According to LAK on r2SCAN geometries, a Zn atom (bonded to 4 O; 3.94 Å from the defect) at an O vacancy holding one H (charge -1; as H on metal; the missing O was bonded to 1 In and 3 Zn; nearest metals In at 1.4 Å, Zn at 1.8 Å, Zn at 2.1 Å, Zn at 2.7 Å and Zn at 3.3 Å) in amorphous InZnO_x (In/Zn = 1/3) (remark: such values missed their lab check; a learned potential made the glass; it may ionize in a larger cell; metals trap two of the electrons, and in HSE06 such forms are almost never as stable as charge +1) has a C_Q(⁶⁷Zn) of 16.5 MHz.